First-principles data

rhombohedral La2PbTiO6 (R-3); MS0; hole mass (harmonic mean over directions): 0.852 m_e
LaScCN2O2 (P3m1); r2SCAN (remark: doubtful); hole mass (harmonic mean over directions): 1.423 m_e
tetragonal Tl2SeI4 (I4/mmm); LDA (VWN); hole mass (harmonic mean over directions): 0.821 m_e
Ba3SrAu2O4Cl2 (Cm); PBEsol; hole mass (harmonic mean over directions): 4.751 m_e; shear modulus (Hill average): 14.84 GPa; Young's modulus (Hill average): 40.37 GPa; Poisson's ratio (Hill average): 0.360; longitudinal speed of sound in a polycrystal: 3.402 km/s